| crystal | space group | system | method | remark | result |
|---|---|---|---|---|---|
| Bi2Sb2Se3STe2 | Pm | - | PET-MAD-S 1.6+D3(BJ) (machine-learned potential) | - | energy of formation -0.28 eV per atom |
| NbP (niobium monophosphide) | P-6m2 | (11-20) facet, 11.5 Å thick film | r2SCAN meta-GGA | doubtful: it includes the strain energy of another functional's geometry | surface energy 2.49 J/m² |
| InGaN2 | P3m1 | neutral Ga-on-In antisite (site 3 of 3), 36-atom cell, from the pure elements | PET-OMat-S (machine-learned potential) | - | defect formation energy -1.29 eV |
| Nb6AsP5 | Imm2 | - | DFT (PBEsol) | - | energy of formation -1.04 eV per atom |